Calculated properties

[r2SCAN+rVV10] Co₂ZrSi₂ (I4/mmm, No. 139), platinum incorporated on the cobalt sublattice, 1 out of 10: substitution energy E_sub = -0.35 eV
[SevenNet-0 (machine-learned potential)] SrMgCu₂Ga₂ (C2/m, No. 12), zinc incorporated on the magnesium sublattice, 1 out of 4: substitution energy E_sub = 0.18 eV
[HSE06] In3Al3P5As (P1), Cd substituting for In (site 2 of 3), 1 in 6: substitution energy E_sub = 1.43 eV
[PET-MAD-S 1.6 (machine-learned potential)] Ta2CN (P-3m1), P substituting for N, 1 in 8: substitution energy E_sub = 1.54 eV
[PBEsol] C14 ZrV₂, titanium incorporated on the vanadium sublattice (site 2 of 2), 1 out of 24: substitution energy E_sub = 0.29 eV
[LDA] V₅BGe₃ (P6₃/mcm, No. 193), aluminum incorporated on the boron sublattice, 1 out of 4 (remark: doubtful: it includes the strain energy of another functional's geometry): substitution energy E_sub = 2.24 eV
[SOGGA11] CsGaSe₂ (C2/c, No. 15), bismuth incorporated on the selenium sublattice, 1 out of 16 (remark: doubtful: it includes the strain energy of another functional's geometry): substitution energy E_sub = 2.77 eV
[SCAN+rVV10] zinc metasilicate ilmenite, iron incorporated on the zinc sublattice, 1 out of 8 (remark: doubtful: it includes the strain energy of another functional's geometry): substitution energy E_sub = 1.10 eV